Calculated properties

crystal  system  functional  remark  C_Q (e²qQ/h) of ⁶⁷Zn [MHz]  asymmetry ηQ of the quadrupole coupling tensor
amorphous In-Zn-O with In:Zn = 1:1  Zn atom (bonded to 5 O at 1.98 to 2.17 Å), no defects, quench #6  r2SCAN  such values missed their lab check; a learned potential made the glass  21.4  0.18